First-principles data

Crystal	Symmetry	Method	Remark	Magnetic moment [μB per atom]
LiFeS$_{2}$	P1	r²SCAN	the magnetic order is undecided	0.25